Simulation summary

Compound; Space group; Case; Theory; Computed energy band gap [eV]
TaCu; Cmme; on the lattice of TaAu; DFT-r2SCAN; 0.0